RPBE//rev-vdW-DF2 run on CF2C(O)CHC(CF3)O* → CF3CCHC(CF2)O* + O* on the Al-terminated θ-CuAl2(001) surface (remark: not checked against measurements) finished: surface reaction energy ΔE, each adsorbate in its own cell = -1.42 eV
HSE06 on r2SCAN geometries run on amorphous In-Ga-Zn oxide (In:Ga:Zn = 2:1:2), Ga atom (with a share of the trapped electrons; neighbours O at 1.84, 1.85, 1.86 and 1.89 Å; nearest metal Ga at 2.96 Å; 2.4 Å from the defect) at an O vacancy (charge 0; the missing O was bonded to 1 In, 1 Ga and 1 Zn; nearest metals Zn at 1.7 Å, In at 1.8 Å, Ga at 2.4 Å, Zn at 2.9 Å and In at 3.2 Å) (remark: such values missed their lab check; a learned potential made the glass) finished: nuclear quadrupole coupling constant C_Q of ⁷¹Ga = 35.5 MHz, electric field gradient asymmetry parameter = 0.33
DD-PBE0 on r2SCAN+rVV10 geometries run on TiO2 with a rutile-type crystal structure, P21/c phase, (101) film under 25% of the coherent epitaxial strain for IrO2 (remark: not checked against measurements) finished: computed VBM–CBM gap = 3.01 eV
DFT (r2SCAN) run on a-InGaZnO4, In atom (bonded to 4 O; 3.09 Å from the defect) at interstitial H (charge +1; as a hydroxyl; nearest metals Ga at 2.5 Å, In at 2.7 Å, In at 2.8 Å, Ga at 3.1 Å and In at 3.1 Å) (remark: not checked against measurements; a learned potential made the glass; without the cell's charged background, about 0.2 eV higher per unit of positive charge; with the core hole its sign may differ) finished: In 1s BE shift (initial state only) vs. mean In BE of the defect-free film = 0.73 eV, initial-state In 1s core-level binding energy shift relative to the same atom in the defect-free structure = 0.13 eV
r2SCAN+rVV10 run on aminated m-HfO2(001) surface with 3.8 bridging NH2 and 3.8 bridging OH groups per nm², following uptake of 7.6 HCl molecules per nm², reaction HCl(g) → HCl(surface, split or whole), surface area of 1.05 nm² per cell (remark: not checked against measurements; a rebuilt layer, which a real surface needn't reach; the starting surface has a lower form) finished: ΔEr averaged over coverage from 0 to this value = -1.43 eV, average reaction energy from 5.7 per nm² to this coverage = -1.17 eV
hybrid DFT (HSE06) run on O vacancy near the o-Hf0.5Zr0.5O2(100)/a-SiO2 interface, 4.6 Å into the amorphous SiO2 from interface 2, at a site bonded to 2 Si, Fermi level at the VBM of orthorhombic Hf0.5Zr0.5O2, against O2 molecules (remark: one site in one model; not converged with the cell's size; not checked against measurements) finished: E^f (q = +2) = 0.95 eV
transition-state theory with Eckart tunneling on r2SCAN-D4//ωB97X-D3(BJ) run on gas-phase reaction Mo(MeCp)(CO)(NO) + Si(NH2)4 → MoH(NHSi(NH2)3)(MeCp)(CO)(NO), second reactant: a molecular model of an amino group; surface modeled: silicon nitride (remark: not checked against measurements; the pair may be trapped as a complex) finished: decadic logarithm of the reaction rate constant in cm³ per molecule per second at 100 °C in the high-pressure limit = -11.5, decadic logarithm of the reaction rate constant in cm³ per molecule per second at 200 °C in the high-pressure limit = -12.3, decadic logarithm of the reaction rate constant in cm³ per molecule per second at 300 °C in the high-pressure limit = -12.8, decadic logarithm of the reaction rate constant in cm³ per molecule per second at 400 °C in the high-pressure limit = -13.1
HSE06 on r2SCAN+rVV10 geometries run on a free-standing (010) film of 6 cation layers cut from monoclinic (P21/c) ZrO2, with 1 × (O added as a peroxide) on each face per 27 Å² cell (remark: not checked against measurements; the k-mesh can miss a band edge) finished: two-surface average ionization energy (IE) = 8.83 eV, depth of the conduction band minimum below the vacuum level, averaged over both faces = 3.79 eV, computed VBM–CBM gap (counting any surface states) = 5.05 eV
ωB97M-V//ωB97X-D3(BJ) run on gaseous Ta(OMe)4, name: tetramethoxotantalum finished: cation energy change on optimisation from the neutral molecule's geometry = -2.03 eV, E(anion//anion) − E(anion//neutral) = -0.47 eV
r2SCAN+rVV10 run on one Ga atom on suspended graphene bearing a triple-vacancy defect, landing site, 69 atoms in the sheet supercell finished: Φ (atom side) = 4.95 eV
HSE06 + Boltzmann transport with a constant mean free path run on Li2PdSb in F-43m, crystal structure from r2SCAN (remark: the same calculation in r2SCAN missed its lab check) finished: ordinary Hall coefficient R0 in the weak-field limit at 295 K (negative for electron-like carriers) = 2.53 ×10⁻¹⁰ m³/C
LAK on r2SCAN geometries run on amorphous oxide of In and Zn in the atomic ratio 5:1, In atom (neighbours O at 2.10, 2.15, 2.18 and 2.19 Å; nearest metal In at 3.15 Å; 2.02 Å from the defect) with the most spin in its sphere at an O vacancy (charge +1; the missing O was bonded to 3 In; nearest metals In at 2.0 Å, In at 2.0 Å, In at 2.3 Å, Zn at 3.4 Å and Zn at 3.5 Å) (remark: a learned potential made the glass; it may ionize in a larger cell; this form is never the stable one in HSE06) finished: s-like net spin within the atom's PAW radius = 0.100 electrons, p-orbital spin population in the atom's PAW sphere = 0.067 electrons, d component of the site-projected spin magnetisation (PAW sphere) = 0.000 electrons
DD-r2SCAN run on CuAu-I ordered In0.5Ga0.5As, H_i-V_Ga, ordered alloy, lowest-energy configuration for each charge state (remark: not checked against measurements) finished: relaxation volume in charge state 0 = -4.3 Å3, strain derivative of the formation energy in charge state 0 under tensile biaxial strain in the (001) plane = -6 meV/%, min. dE_f/dε over orientations (uniaxial stress ∥ [100], tetragonal cell, tensile ε > 0, q = 0) = -22 meV/%, upper limit over orientations of the formation energy vs. tensile strain slope, [100] uniaxial stress in the tetragonal setting, charge 0 = 16 meV/%
HSE06 on r2SCAN geometries run on amorphous InGaZnO_x (In/Ga/Zn molar ratio 1/4/1), Ga atom (bonded to 4 O; 2.57 Å from the defect) at interstitial H (charge +1; as a hydroxyl; nearest metals In at 2.4 Å, Ga at 2.5 Å, Ga at 2.6 Å, Ga at 2.8 Å and Ga at 3.0 Å) (remark: such values missed their lab check; a learned potential made the glass; the sign means little, as η is near 1) finished: nuclear quadrupole coupling constant C_Q of ⁷¹Ga = 17.2 MHz
RPBE//rev-vdW-DF2 run on reaction Rh(acac)(CO)2* + O* → Rh(acac)(CO)* + CO2* on Rh(111) precovered with 5.1 O per nm², 1.57 nm² cell, acac: acetylacetonate (remark: the barrier may be too low, as DFT didn't follow the whole path; DFT didn't follow the whole path) finished: activation energy Ea (reference: reactants adsorbed separately) = 1.51 eV
r2SCAN+rVV10 run on boron-doped wurtzite Al0.67Sc0.33N (2.08% of cation sites), zero stress, one Al31Sc16BN48 SQS supercell, coherent switching path through the planar layered-hexagonal structure finished: Psp (half the switching charge along c) = 109.6 μC/cm2, average anion displacement during polarization switching, measured against the cations = 1.033 Å, path-averaged effective charge of an anion = -3.02 e